Calculated properties

We ran r²SCAN+rVV10 on TlCeAlS$_{4}$ [P2$_{1}$/m] and found that its electrons per atom (filled shells, Tl 6s) is 1.9, its band centre from the valence band top (filled shells, Tl 6s) is -3.86 eV, its electrons per atom (filled shells, Tl 6p) is 0.8, its electrons per atom (filled shells, Ce 5d) is 2.0, its electrons per atom (filled shells, Ce 4f) is 1.0 and its band centre from the valence band top (filled shells, Ce 4f) is -1.16 eV.

When Y$_{2}$NiPt$_{3}$Si$_{4}$ [P$\bar{4}$m2] is calculated with r²SCAN, the electrons per atom (filled shells, Si 3p) is 2.9 and the band centre from the Fermi level (filled shells, Si 3p) is -4.20 eV.

We ran r²SCAN on Y4N3S [P63/mmc] and found that its electrons per atom (filled shells, Y 4d) is 1.6, its band centre from the Fermi level (filled shells, Y 4d) is -3.76 eV, its electrons per atom (filled shells, N 2p) is 4.2, its band centre from the Fermi level (filled shells, N 2p) is -3.74 eV, its electrons per atom (filled shells, S 3p) is 4.7 and its band centre from the Fermi level (filled shells, S 3p) is -4.86 eV.

We ran r²SCAN on Y7Fe2Te2 [Imm2] and found that its electrons per atom (filled shells, Y 4d) is 2.1, its band centre from the Fermi level (filled shells, Y 4d) is -1.49 eV, its electrons per atom (filled shells, Fe 3d) is 6.7, its band centre from the Fermi level (filled shells, Fe 3d) is -2.17 eV, its electrons per atom (filled shells, Te 5s) is 1.6 and its band centre from the Fermi level (filled shells, Te 5s) is -12.30 eV.

When Rb3Pa2UAs6 [C2/m] is calculated with r²SCAN+rVV10, the electrons per atom (filled shells, U 5f) is 2.8, the band centre from the valence band top (filled shells, U 5f) is -0.47 eV, the electrons per atom (filled shells, As 4s) is 1.5, the band centre from the valence band top (filled shells, As 4s) is -9.25 eV, the electrons per atom (filled shells, As 4p) is 3.7 and the band centre from the valence band top (filled shells, As 4p) is -1.30 eV.

When Tl2Ta2O7 [Fd-3m] is calculated with r²SCAN, the electrons per atom (filled shells, O 2p) is 4.9 and the band centre from the Fermi level (filled shells, O 2p) is -4.50 eV.

When La$_{2}$Mg$_{6}$Sn$_{3}$ [P$\bar{6}$2m] is calculated with r²SCAN, the electrons per atom (filled shells, Sn 5p) is 3.8 and the band centre from the Fermi level (filled shells, Sn 5p) is -2.29 eV.

We ran r²SCAN+rVV10 on RbAgHCl3 [C2/m] and found that its electrons per atom (filled shells, Rb 4p) is 6.0, its band centre from the valence band top (filled shells, Rb 4p) is -9.39 eV, its electrons per atom (filled shells, Ag 4d) is 9.8, its band centre from the valence band top (filled shells, Ag 4d) is -2.40 eV, its electrons per atom (filled shells, H 1s) is 0.4 and its band centre from the valence band top (filled shells, H 1s) is -6.34 eV.

When La$_{6}$N$_{5}$F [C2/m] is calculated with r²SCAN, the electrons per atom (filled shells, La 5d) is 1.5, the band centre from the Fermi level (filled shells, La 5d) is -2.58 eV, the electrons per atom (filled shells, La 4f) is 0.2, the band centre from the Fermi level (filled shells, La 4f) is -2.48 eV, the electrons per atom (filled shells, N 2p) is 4.0 and the band centre from the Fermi level (filled shells, N 2p) is -2.71 eV.

When NiZrS$_{2}$ [Pnma] is calculated with r²SCAN, the electrons per atom (filled shells, Ni 3d) is 8.9, the band centre from the Fermi level (filled shells, Ni 3d) is -2.10 eV, the electrons per atom (filled shells, Zr 4d) is 2.9, the electrons per atom (filled shells, S 3p) is 4.6 and the band centre from the Fermi level (filled shells, S 3p) is -4.97 eV.

We ran r²SCAN on ScAl$_{5}$ [Cmmm] and found that its electrons per atom (filled shells, Sc 3d) is 2.2, its band centre from the Fermi level (filled shells, Sc 3d) is -2.18 eV, its electrons per atom (filled shells, Al 3p) is 2.1 and its band centre from the Fermi level (filled shells, Al 3p) is -4.10 eV.

We ran r²SCAN on Mg$_{4}$Rh$_{3}$Zn [I4/mmm] and found that its electrons per atom (filled shells, Rh 4d) is 8.9, its band centre from the Fermi level (filled shells, Rh 4d) is -2.00 eV, its electrons per atom (filled shells, Zn 3d) is 10 and its band centre from the Fermi level (filled shells, Zn 3d) is -7.62 eV.

When LaRuPdGe2 [I-4m2] is calculated with r²SCAN, the electrons per atom (filled shells, La 5d) is 2.1, the band centre from the Fermi level (filled shells, La 5d) is -2.73 eV, the electrons per atom (filled shells, La 4f) is 0.2, the band centre from the Fermi level (filled shells, La 4f) is -2.02 eV, the electrons per atom (filled shells, Ru 4d) is 7.4 and the band centre from the Fermi level (filled shells, Ru 4d) is -2.43 eV.

We ran r²SCAN on Ti$_{2}$MnAu [P4/mmm] and found that its electrons per atom (filled shells, Ti 3d) is 2.9, its band centre from the Fermi level (filled shells, Ti 3d) is -1.82 eV, its electrons per atom (filled shells, Mn 3d) is 5.7, its band centre from the Fermi level (filled shells, Mn 3d) is -2.77 eV, its electrons per atom (filled shells, Au 5d) is 9.6 and its band centre from the Fermi level (filled shells, Au 5d) is -5.39 eV.

We ran r²SCAN on MgCd(NO$_{2}$)$_{4}$·2H$_{2}$O [C2/c] and found that its electrons per atom (filled shells, O 2p) is 4.6 and its band centre from the valence band top (filled shells, O 2p) is -4.26 eV.

When Gd$_{11}$Y$_{5}$O$_{24}$ [C2] is calculated with r²SCAN, the electrons per atom (filled shells, Gd 5d) is 1.2, the band centre from the valence band top (filled shells, Gd 5d) is -2.03 eV, the electrons per atom (filled shells, Gd 4f) is 7.1, the band centre from the valence band top (filled shells, Gd 4f) is -1.84 eV, the electrons per atom (filled shells, Y 4d) is 1.2 and the band centre from the valence band top (filled shells, Y 4d) is -2.04 eV.

We ran r²SCAN on YPt$_{3}$Si [P4mm] and found that its electrons per atom (filled shells, Y 4d) is 2.0, its band centre from the Fermi level (filled shells, Y 4d) is -3.32 eV, its electrons per atom (filled shells, Pt 5d) is 9.0, its band centre from the Fermi level (filled shells, Pt 5d) is -3.90 eV, its electrons per atom (filled shells, Si 3p) is 2.8 and its band centre from the Fermi level (filled shells, Si 3p) is -4.84 eV.

We ran r²SCAN on RbTlMo$_{2}$O$_{8}$ [P$\bar{3}$m1] and found that its electrons per atom (filled shells, Mo 4d) is 3.4, its band centre from the valence band top (filled shells, Mo 4d) is -3.13 eV, its electrons per atom (filled shells, O 2p) is 4.8 and its band centre from the valence band top (filled shells, O 2p) is -1.50 eV.

When Sc$_{4}$Sb$_{2}$AsTe [P2/m] is calculated with r²SCAN, the electrons per atom (filled shells, As 4s) is 1.6, the band centre from the Fermi level (filled shells, As 4s) is -11.32 eV, the electrons per atom (filled shells, As 4p) is 4.2, the band centre from the Fermi level (filled shells, As 4p) is -3.17 eV, the electrons per atom (filled shells, Te 5s) is 1.7 and the band centre from the Fermi level (filled shells, Te 5s) is -12.76 eV.

We ran r²SCAN on Na$_{3}$TeO$_{3}$F$_{3}$ [R3] and found that its electrons per atom (filled shells, F 2p) is 5.7 and its band centre from the valence band top (filled shells, F 2p) is -3.75 eV.

We ran r²SCAN on Rh$_{5}$GeSi$_{2}$ [Pbam] and found that its electrons per atom (filled shells, Si 3p) is 2.5 and its band centre from the Fermi level (filled shells, Si 3p) is -4.80 eV.

We ran r²SCAN on NaAuIn$_{2}$ [Cmcm] and found that its electrons per atom (filled shells, Au 5d) is 9.6, its band centre from the Fermi level (filled shells, Au 5d) is -4.96 eV, its electrons per atom (filled shells, In 5s) is 1.3, its band centre from the Fermi level (filled shells, In 5s) is -5.53 eV, its electrons per atom (filled shells, In 5p) is 2.2 and its band centre from the Fermi level (filled shells, In 5p) is -2.91 eV.

When NaTiSnCl6 [C2/c] is calculated with r²SCAN+U+rVV10, the electrons per atom (filled shells, Ti 3d) is 2.4, the band centre from the valence band top (filled shells, Ti 3d) is -2.51 eV, the electrons per atom (filled shells, Sn 5s) is 1.9, the band centre from the valence band top (filled shells, Sn 5s) is -5.00 eV, the electrons per atom (filled shells, Sn 5p) is 1.2 and the electrons per atom (filled shells, Cl 3p) is 5.5.

We ran r²SCAN+rVV10 on BiGaAl$_{2}$Se$_{6}$ [C2/c] and found that its electrons per atom (filled shells, Bi 6s) is 2.0, its band centre from the valence band top (filled shells, Bi 6s) is -9.80 eV, its electrons per atom (filled shells, Bi 6p) is 2.3, its electrons per atom (filled shells, Ga 4s) is 1.0, its band centre from the valence band top (filled shells, Ga 4s) is -6.93 eV and its electrons per atom (filled shells, Ga 4p) is 1.7.